DFT results

With one-shot HSE06 on r2SCAN+rVV10 orbitals and geometries, we obtain for a freestanding (110)-oriented cubic Fm-3m ZrO2 thin film with a thickness of 12 cation layers (clean surface, symmetry-constrained) (remark: this method missed its lab check; keeps its phase only while its symmetry is held; the k-mesh can miss a band edge) a bulk-referenced ionization potential (average of the two surfaces) of 6.31 eV.